First-principles data

* amorphous HfO₂ with 6.7 OH/nm², reaction O-H* + Hf(NMe2)4 → O-Hf(NMe2)3* + HNMe2 (Hf(NMe2)4 = tetrakis(dimethylamido)hafnium) at a full inhibitor layer of butanoic acid (bound by nPrCOOH + OH* → C4H7O2* + H2O; 5.0 per nm²), surface cell area 1.19 nm², p = 10 Pa: transition-state theory on ωB97M-V//r2SCAN+rVV10 (remark: not checked against measurements; from a constrained structure, not a true saddle; one patch of a glass that a learned potential made; with estimated vibrations) log k (base 10, k in s⁻¹) for the surface reaction from the adsorbed state at 250 °C -43.2
* α-cristobalite SiO₂(101) at a coverage of 4.9 Cl nm⁻², reaction Cl* + Hf(MeCp)2Me(OMe) → Me* + Hf(MeCp)2Cl(OMe) (Hf(MeCp)2Me(OMe) = methoxo(methyl)bis(methylcyclopentadienyl)hafnium), surface cell area 1.63 nm², p = 10 Pa: transition-state theory on ωB97M-V//r2SCAN+rVV10 (remark: r2SCAN+rVV10 missed its lab check on sticking probabilities; a higher saddle may lie on the way; with estimated vibrations) log k (base 10, k in s⁻¹) for the surface reaction from the adsorbed state at 250 °C -2.0
* bare tungsten(110), reaction [C2H5O]* + Mo(cht)(CO)3 → [C2H5O]Mo(cht)(CO)2* + CO (Mo(cht)(CO)3 = tricarbonyl(cycloheptatriene)molybdenum) at a full inhibitor layer of ethanol (bound by EtOH → C2H5O* + ½ H2; 6.7 per nm²), surface cell area 1.48 nm², p = 10 Pa: transition-state theory on optB88-vdW//r2SCAN+rVV10 (remark: not checked against measurements; from a constrained structure, not a true saddle; with estimated vibrations) log k (base 10, k in s⁻¹) for the surface reaction from the adsorbed state at 250 °C -34.8
* bare copper(111), reaction Ru(chd)(CO)3 → Ru(CO)3* + chd* (Ru(chd)(CO)3 = tricarbonyl(1,3-cyclohexadiene)ruthenium) at a full inhibitor layer of acetylacetone (enol) (bound by Hacac → C5H7O2* + ½ H2; 2.7 per nm²), less one molecule per cell,, surface cell area 1.48 nm², p = 10 Pa: transition-state theory on optB88-vdW//r2SCAN+rVV10 (remark: not checked against measurements; a higher saddle may lie on the way; the inhibitors move aside, over an unknown barrier; with estimated vibrations) log k (base 10, k in s⁻¹) for the surface reaction from the adsorbed state at 250 °C 9.2